Simulation summary

At the SevenNet-l3i5 (machine-learned potential) level, AgCu2BiSe4 (I-42m) shows a formation enthalpy of -0.17 eV/atom.
According to AM05, CuBaSO (Pmmm, no. 47) (+1.5% axial strain in the [001] direction) has a volume of 20.0 Å³ per atom.
According to AFQMC, SbPS₂Se₂ (P1, no. 1) has a cohesive energy (E_coh) of 3.075 eV/atom.
At the SCAN+rVV10 level, Al₃Np (Pm3̄m, no. 221) (remark: not the ground state) shows a net magnetization of 1.05 μ_B/atom.
According to MN12-SX, 2H-tungsten ditelluride (uniaxially strained by +1.5% along [112̄0], zero transverse strain) (remark: doubtful) has a strong-absorption onset (α = 10 μm⁻¹) of 1.609 eV.
According to r2SCAN+SOC, Ga₄Rh₂Zr₃ (P6̄, no. 174) (pressure: 8 GPa) has a DOS within ~0.2 eV of EF of 0.302 states/eV per atom.
At the HSE06 level, SnPb₄Se₂Te₃ (R3m, no. 160) (pressure: 2 GPa) shows a computed energy gap of 0.57 eV.
According to HSE06, ZnSc4As4S (R3m) (-0.5% uniaxial strain along [11-20]) has a computed lowest direct bandgap of 1.988 eV.
According to mBEEF, Ni₂RhCr (F222, no. 22) (+2.4% biaxial strain parallel to (001)) has a DOS within ~0.4 eV of EF of 0.996 states/eV per atom, a spin polarisation near the Fermi level of -19.20 % and a highest spin moment of any atom of 3.029 μB.
At the LDA level, W₃Te₄ (P6₃/m, no. 176) shows a C33 of 155.1 GPa, a C44 of 62.34 GPa, a Hill-averaged Poisson ratio of 0.227, a polycrystalline longitudinal sound velocity of 3.586 km s⁻¹, a polycrystalline transverse sound velocity of 2.131 km s⁻¹ and a Debye characteristic temperature from elastic data of 247.6 K.
According to BEEF-vdW, CuGeF₄ (C2/c, no. 15) (pressure: 3 GPa) has a net magnetization of 0.17 μ_B/atom.
According to HSE06, CrRbSe₂O₈ (P3̄, no. 147) (magnetic ordering: UUD) has a highest spin moment of any atom of 2.837 μB and an E − E(FM start) of -1.084 meV per Cr atom.